{"compound": "SnMnO3", "space_group": "R-3, no. 148", "system": "lattice fixed to that of MnGeO3", "method": "mBJ", "total magnetic moment per atom [μB/atom]": 0.00}
{"compound": "SnCdCu2O4", "space_group": "P-3m1, no. 164", "system": "at p = 16 GPa", "method": "DFT-PBEsol", "remark": "doubtful", "total magnetic moment per atom [μB/atom]": 0.06}